{"formula": "MgMnF₆", "sg": "P312", "xc": "DFT-PBEsol", "lowest optical phonon frequency at Γ (imaginary shown as negative) [cm-1]": 145.4}
{"formula": "CoPd₂PtGe₈", "sg": "C2", "xc": "PET-OMat-S (machine-learned potential)", "lowest optical phonon frequency at Γ (imaginary shown as negative) [cm-1]": 49.02}
{"formula": "Sr₂CPNIBr", "sg": "Pm", "xc": "MACE-MPA-0 (machine-learned potential)", "lowest optical phonon frequency at Γ (imaginary shown as negative) [cm-1]": 36.76}
{"formula": "CdSnSTe", "sg": "P2₁/m", "xc": "PET-OMAD-S (machine-learned potential)", "lowest optical phonon frequency at Γ (imaginary shown as negative) [cm-1]": 40.35}
{"formula": "Fe2Mn", "sg": "Cmcm", "xc": "DFT-PBEsol", "lowest optical phonon frequency at Γ (imaginary shown as negative) [cm-1]": 141.9}
{"formula": "Mn₂N", "sg": "P3̄1m", "xc": "MACE-MPA-0 (machine-learned potential)", "lowest optical phonon frequency at Γ (imaginary shown as negative) [cm-1]": 100.5}
{"formula": "NiIr₂Si₂", "sg": "P3̄m1", "xc": "DFT-PBEsol", "lowest optical phonon frequency at Γ (imaginary shown as negative) [cm-1]": 114.9}
{"formula": "Zr₂NbCo₂", "sg": "Immm", "xc": "DFT-r2SCAN", "lowest optical phonon frequency at Γ (imaginary shown as negative) [cm-1]": 121.3}